Calculated properties

r2SCAN on HSE06 geometries gives the vacancy-Ti pair (V_O–Ti_Hf) in monoclinic HfO2 (P21/c) (charge -1, spin 1/2, on the O site with 3 Hf at a mean 2.08 Å, about C1 symmetry, nucleus: O with 2 Hf at 2.02 to 2.03 Å and 1 Ti at 2.06 Å, 2.06 Å from the atom with the most spin) (remark: in a test radical the isotropic part was over 25% off the all-electron value) an isotropic hyperfine parameter a for ¹⁷O of 4.74 MHz and an A_dip(¹⁷O) (A∥ = A_iso + 2A_dip) of -1.81 MHz. r2SCAN on HSE06 geometries gives C on O's site next to interstitial F in α-quartz SiO2 (P3221) (charge 0, spin 1/2, about C1 symmetry, nucleus: O with 2 Si at 1.61 to 1.62 Å, 2.79 Å from the atom with the most spin) (remark: in a test radical the isotropic part was over 25% off the all-electron value) an isotropic hyperfine parameter a for ¹⁷O of -5.51 MHz and an A_dip(¹⁷O) (A∥ = A_iso + 2A_dip) of -3.43 MHz.